r2SCAN+U+rVV10 gives Cu₂MnBr₄ [#121] an electron density of states mass of 0.16 m_e, an effective density of conduction states at 300 K of 1.7e+18 per cm³, a distance to the next conduction band of its spin of 2.03 eV, a distance to the conduction bottom of the other spin of 0.32 eV, a hole mass of 1.9 m_e and a hole density of states mass of 2.1 m_e. r²SCAN predicts that La₄GaSiN [#63] has an interband ε2 (0.5 eV) of 30, an interband ε2 (0.75 eV) of 28, an interband ε2 (1 eV) of 27, an interband ε2 (1.25 eV) of 22, an interband ε2 (1.5 eV) of 18 and an interband ε2 (2 eV) of 14. r²SCAN gives Ca₃MnNi₈ [#160] a magnetisation of 0.48 T and a spin polarisation at Fermi level of -50 %. r²SCAN gives SrIr₆In₆ [#71] a formation energy of -0.2 eV/atom. r²SCAN predicts that CaLaZn₃ [#63] has a reflectance (450 nm) of 59 %, a reflectance (550 nm) of 63 %, a reflectance (633 nm) of 68 % and a reflectance (650 nm) of 69 %. r²SCAN predicts that CeEuCo₄Si₄ [#123] has a site moments (Ce) of 0.68 μB, a site moments (Eu) of 6.65 μB and a site moments (Co) of -0.62 μB. HSE06 predicts that AgVBr₄ [#15] has a calculated least direct gap of 1.95 eV. r²SCAN predicts that Ti4CoAg [P4/mmm] has a log moment slope with log volume of 2.14 and a hydrostatic bulk modulus of 129 GPa.